Simulation summary

Calculations on NaScSe2 (space group R-3m) with r²SCAN yield a mass density of 4.10 g/cm^3, an energy relative to competing phases of -138 meV/atom and an atomisation energy per atom of 4.39 eV per atom.
With r²SCAN, we obtain for Nb2AgO6 (space group P21/c, No. 14) a calculated VBM–CBM gap of 0.70 eV.
With r²SCAN, we obtain for Sc3As (space group Pnma) a net magnetization of 0.00 μB per atom.
Calculations on Mn7Y8TlO24 (space group P-1, No. 2) with r2SCAN+U yield a mean atomic volume of 11.7 A^3/atom.
Calculations on the (021) surface plane of ReMo2Ti2ScCu12Cs6Te8Se12S4 (space group C2, No. 5) with r²SCAN (remark: may be polar) yield an E_surf of 0.31 J/m^2.
With r2SCAN+rVV10, we obtain for a neutral tellurium-site vacancy (V_Te) in BiLaSrTe (space group F-43m, No. 216) (Te-rich growth conditions) an E_f of 4.34 eV.
With r²SCAN, we obtain for Li2ZnSiC2 (space group I-42d) a mass density of 3.90 g/cm^3, an energy relative to competing phases of 235 meV/atom and an atomisation energy per atom of 4.06 eV per atom.
Calculations on La5Ge3 (space group P63/mcm, No. 193) with r²SCAN (remark: the magnetic order is undecided) yield a net magnetization of 0.17 μB per atom.
With r²SCAN, we obtain for Re2B3 (space group P-6m2, No. 187) a mean atomic volume of 9.7 A^3/atom.
Calculations on Be2LaKSi2 (space group P-3m1, No. 164) with r²SCAN yield a mean atomic volume of 22.5 A^3/atom.
Calculations on Nd8PaO32As7 (space group P1, No. 1) with r²SCAN yield a mass density of 6.22 g/cm^3 and an energy relative to competing phases of 65 meV/atom.
With r²SCAN, we obtain for NiCo3Si8 (space group I4/mmm, No. 139) a mass density of 5.07 g/cm^3, an energy relative to competing phases of -11 meV/atom, an atomisation energy per atom of 5.10 eV per atom and a D(E_F) of 0.25 per eV per atom.